First-principles data

r²SCAN-D4/SMD//B3LYP-D4 run on the aqueous cleavage of the Si-O bond of Si(OH)3-OSiH3 (a cluster model of SiO2) by HF, 1 further explicit water, etchant at 1 mol/L, associative path (remark: this method missed its lab check) finished: reactant-complex free energy at 25 °C, referenced to the free reactants = 13.5 kJ mol⁻¹, free energy of TS1 with respect to the isolated reactants at 25 °C (Si–F formation with 2 H transfers) = 65.0 kJ mol⁻¹, free-energy difference at 25 °C (first intermediate, an adduct, minus separated reactants) = 19.5 kJ mol⁻¹, TS2 free energy vs. free reactants (2 H transfers, 25 °C) = 55.7 kJ mol⁻¹, G(INT2, adduct) − G(separated reactants) at 25 °C = 36.4 kJ mol⁻¹, free energy of the product complex with respect to the isolated reactants at 25 °C = 3.3 kJ mol⁻¹
HSE06 on r²SCAN+rVV10 geometries run on hydrogen substituting for nitrogen at the 180-degree domain wall on (10-10) in wurtzite AlN, zigzag IDB* wall, defect charge q = +2, A_wall = 93 Å² per defect, flat-wall switching path (remark: not checked against measurements; uncorrected for its images' field, which can attract the wall) finished: ΔE‡ of the domain-wall step through the defect, easier direction = 2.497 eV, migration barrier for the domain-wall step through the defect, harder direction = 3.274 eV, overall DW propagation barrier across the defect site (easier direction) = 3.624 eV, maximum cumulative energy rise as the domain wall passes the defect, harder direction = 3.693 eV
PBEsol ΔSCF on r²SCAN geometries run on 4H-CSi, substitutional boron impurity at the carbon site next to a carbon vacancy, 4H polytype, charge -1, on the C site with 4 Si at 1.89 Å, atom: C with 4 Si at 1.85 to 1.89 Å, 3.1 Å from the defect (remark: such values missed their lab check) finished: C 1s XPS chemical shift vs. the equivalent site in the defect-free crystal = -0.65 eV, C 1s core-level binding energy shift relative to the average over C sites in the perfect crystal = -0.68 eV
PBE0-D3(BJ)/SMD//B3LYP-D4 run on aqueous-phase process H3PO4 + Zr(OH)3(NH2) → NH3 + Zr(OH)3(OP(O)(OH)2), undissociated species, c = 1 mol/L, pure H2O as implicit solvent only (remark: checked against only a few measurements) finished: free energy of reaction ΔG_r (T = 25 °C) = -86.0 kJ mol⁻¹
RPBE ΔSCF on r²SCAN+rVV10 geometries run on uncovered (111) face of copper, C atom (bonded to 2 F and C, and to Cu of the surface; one of 2 alike) of intact adsorbed hexafluorobutadiene, adsorption density 1.14 nm⁻² (remark: not checked against measurements) finished: ΔBE(C 1s) vs. C bonded to 2 F and C in C4F6(g) after adding Φ of the adsorbate-free surface = -3.66 eV
r²SCAN+rVV10 run on zinc blende GaN with Ca on 4.17% of the cation sites and Si on 4.17% of the cation sites, stress-free, one quasi-random Ga44Ca2Si2N48 cell finished: effective CN of N = 3.8, mean N bond length = 1.937 Å
r²SCAN-D4//ωB97X-D3(BJ) run on gas-phase ion-pair dissociation e⁻ + Al(SiCl3)Cl2 → Al(SiCl3)Cl⁺ + Cl⁻ + e⁻ (remark: not checked against measurements) finished: reaction threshold energy from thermochemistry at 0 K = 8.58 eV
ωB97M-V/C-PCM//B3LYP-D4 run on combined attack of HF(aq) and H3O⁺(aq) that cleaves the Si–N bond in silicon nitride modeled as the cluster Si(NH2)F2-NHSiH3, extra explicit H2O: 3, etchant: 1 mol/L, preassociated, mechanism: associative (remark: this method missed its lab check) finished: G(INT3, adduct) − G(separated reactants) at 25 °C = -54.2 kJ mol⁻¹, Gibbs energy of the fourth transition state relative to the separated reactants (Si-F forms and 2 H transfers, 25 °C) = -35.2 kJ/mol, Gibbs free energy of the fourth intermediate (adduct) relative to the separated reactants at 25 °C = -99.9 kJ mol⁻¹, free-energy difference at 25 °C (fifth transition state, with Si–N cleavage, minus separated reactants) = -49.0 kJ mol⁻¹, free energy of the product complex with respect to the isolated reactants at 25 °C = -117.7 kJ mol⁻¹
LDA on rescaled PBEsol geometries run on CoSi2, open [11-2] step on the (111) surface, fluorite structure, unreconstructed, full Si-Co-Si trilayer termination, single-layer step on vicinal (153), terrace width 5.6 Å, most stable edge in PBEsol at midpoint chemical potentials, lowest-coordinated edge atom 5-fold Si, 1 excess Si per period relative to bulk and terraces (remark: such dipoles came out smaller than the few measured ones) finished: step dipole per period along the edge (positive values lower the work function) = 0.248 D
r²SCAN+rVV10 run on lithium ad-atom on a single freestanding sheet of 2H-phase WSe2 finished: charge state with the lowest formation energy at midgap E_F = 1 e
HSE06 on r²SCAN geometries run on InGaZnO4 (amorphous, low density, 5.24 g/cm³), O atom (neighbours Zn at 1.92 Å (which has 4 O), Zn at 1.99 Å (4 O), In at 2.03 Å (4 O), Zn at 2.32 Å (4 O); 3.57 Å from the defect) at an O vacancy holding one H (charge 0; as H on metal; the missing O was bonded to 2 In and 2 Zn; nearest metals In at 1.8 Å, In at 2.2 Å, Zn at 2.3 Å, Zn at 2.5 Å and Ga at 4.0 Å) (remark: a learned potential made the glass; this form is never the stable one in HSE06) finished: s contribution to the local spin moment in the PAW sphere = 0.006 electrons, p-projected spin density integrated over the atomic PAW sphere = 0.049 electrons
PBE0-D3(BJ)/SMD//B3LYP-D4 run on the aqueous cleavage of the Ga-N bond of Ga(OH)2(H2O)-NH2 (a cluster model of GaN) by H3PO4, 3 further explicit waters, etchant at 1 mol/L, a path on which the metal first binds the new group (remark: this method missed its lab check; includes the metal's uptake of water; the metal may hold too few waters) finished: reactant-complex free energy at 25 °C, referenced to the free reactants = -9.7 kJ mol⁻¹, free energy of TS1 with respect to the isolated reactants at 25 °C (Ga–O formation with 2 H transfers) = 11.5 kJ mol⁻¹, Gibbs energy with respect to the infinitely separated reactants of the intermediate with the bond intact and a new group other than water coordinated to the metal at 25 °C = -32.9 kJ mol⁻¹, Gibbs free energy change ΔG on going from the separated reactants to the second TS (Ga–N scission) at 25 °C = 23.6 kJ mol⁻¹, free energy of the product complex with respect to the isolated reactants at 25 °C = -36.2 kJ mol⁻¹